Computed values

compound  space group  system  functional  remark  result
Cd2Hg3Zn2Te7  Cm  Bi substituting for Te (site 3 of 7), 1 in 21  rMS-RPBEl  doubtful: it includes the strain energy of another functional's geometry  substitutional energy 1.50 eV
ordered Zr0.75Ti0.25N  #139  -  r2SCAN  -  density of states within about 0.4 eV of the Fermi energy 0.385 states/eV per atom